First-principles data

Formula  Symmetry  Case  Method  Remark  Result
Zr3Nb2C5  I4/mmm  on the lattice of Ta3Nb2C5  PBE  -  average distance from each atom to its closest neighbor 2.214 Å; average distance from the Zr site to its 6 nearest neighbors 2.247 Å
Ni2CuSn  R3m  +2% biaxial strain in the (0001) plane, other dimensions held  PBEsol  -  average distance from each atom to its closest neighbor 2.563 Å; distance from nickel to the closest atom in its first coordination shell 2.546 Å; largest Ni–ligand distance in the first coordination shell 2.981 Å
HgO  P3$_{2}$21  -  PBE+D3(BJ)  doubtful  average distance from each atom to its closest neighbor 2.072 Å; minimum distance from Hg to any other atom 2.072 Å
Cs2CdSnBr5Cl  Amm2  on the lattice of Cs2PbSnBr5Cl  PBEsol  -  average distance from each atom to its closest neighbor 3.036 Å; average distance from the Cd site to its 6 nearest neighbors 2.832 Å